Computed values

compound, space group, system, method, result, observed
Zr-Co-Zn compound Zr6CoZn, No. 200, -, SevenNet-0 (machine-learned potential), bulk modulus K 87 GPa, -
Ca-Pd-Zr-Sn compound CaPd2ZrSn2, No. 160, -, PBE, V/N 24 Å^3/atom, -
Ti-Mo-Co compound TiMoCo, No. 46, -, PBEsol, electronic density of states near the Fermi level (within about 0.2 eV) 1.033 states/eV per atom, -
InGaN2 (indium gallium nitride), No. 160, -, PBE, lowest Γ-point phonon frequency excluding acoustic modes (imaginary reported as negative) 102.9 cm⁻¹, -
Pb3ZrTi2O9, P4mm, +0.75% biaxial strain in the (001) plane, PBE+U, average electron effective mass 1.07 m0, -
Sn2GeSi, P-4m2, -, r2SCAN, heat of formation 0.1 eV/atom, -
CdI2-type ferrous bromide, -, "ε_[11-20] = -1%, uniaxial", LDA, "electronic density of states near the Fermi level (within about 0.2 eV) 0.837 states/eV per atom; ⟨vF⟩ 1.268 10⁵ m/s; spin polarization near EF -99.97 %; maximum atom-resolved spin moment 3.470 μB; strain energy Es 0.415 meV/atom; σ (uniaxial, tension positive) -0.700 GPa", "unstrained FeBr2 (P-3m1): ordered moment = 4.2 μB (for Fe, 4.2 K)"
body-centered tetragonal elemental tin, No. 139, "ε_[100] = -3.6%, uniaxial", LDA, electronic density of states near the Fermi level (within about 0.2 eV) 0.536 states/eV per atom; ⟨vF⟩ 15.15 10⁵ m/s, -